compound; space group; case; method; remark; result
KNa2CrO4 (100) surface; I-42m; 8.6-Å-thick slab; HSE06; -; computed band gap 1.99 eV
chalcopyrite CuBSe2; -; Hg_B center, substituted fraction x = 1/8; r2SCAN; -; substitution energy 0.90 eV
CaIrGa4; Pmma; Ge_Ga center (next to 2 Ca, 8 Ga and 2 Ir), substituted fraction x = 1/16; r2SCAN; -; substitution energy 0.30 eV
Sc4BiAsSe2; P2/m; P substituting for Se (site 2 of 2), 1 in 8; vdW-DF-cx; -; density of states within about 0.4 eV of the Fermi level 0.435 states/eV per atom
YSc2Pd3; P4/mmm; (110) surface, 9.4 Å film; HSEsol; doubtful: it includes the strain energy of another functional's geometry; surface energy 1.24 J/m2
Zr4Co24GaSi13; P-6; -; r2SCAN; -; "lattice constant a 8.989 Å; lattice constant c 7.124 Å"
OsAl; -; (110)-cut slab, around 11 Å in thickness; WC; -; work function 5.00 eV
double perovskite Sr2CeIrO6; -; neutral Sr_Ir center, 40-site supercell, all Δμ = 0 relative to the elemental phases; PBEsol; doubtful; formation energy -2.40 eV